DFT results

| Crystal | Symmetry | System | Functional | Remark | Result |
|---|---|---|---|---|---|
| TcBr3 | Pmmn | neutral Br vacancy (site 1 of 4), 32-atom cell | rVV10 | - | density of states within about 0.4 eV of the Fermi level 0.974 states/eV per atom |
| ordered Cd<sub>0.25</sub>Zn<sub>0.75</sub>S | P-4m2 | Sb<sub>Zn</sub> (site 1 of 2), substitution level 1/12 | r²SCAN | - | net spin moment of the cell 1 μB; largest spin moment on one atom 0.299 μB |
| MoNb<sub>2</sub>S<sub>8</sub>Ta | Cm | Ta<sub>Nb</sub><sup>0</sup> (site 1 of 2), vs. pure elements, 24 atoms/cell | rVV10 | - | defect formation energy 0.04 eV |
| Sr3CoIrO6 | R-3c | neutral Sr-on-Co antisite, 44-atom cell, from the pure elements | r²SCAN | doubtful: the run may have ended in a false, metastable or unconverged electronic or spin state | defect formation energy -3.01 eV |